Task: estimate the PBEsol result for Ca3NbVO8 in No. 8 (remark: doubtful: the cell and its end members may not have kept one structure).
Answer: enthalpy of mixing ΔH_mix from the C2/m end members Ca3V2O8 and Ca3Nb2O8 11.49 meV/atom